DFT results

Task: estimate the r²SCAN+rVV10 result for anatase TiO2:V,N (2 V replacing Ti, 2 N replacing O, 8-formula-unit cell) (lowest arrangement found, stress-free, space group P21) (remark: not checked against measurements).
Answer: normalized projection of the VBM onto N atoms 0.41, normalized projection of the VBM onto O atoms 0.35, normalized projection of the VBM onto V atoms 0.18, normalized projection of the VBM onto Ti atoms 0.06, CBM Ti fraction 0.72 and CBM V fraction 0.19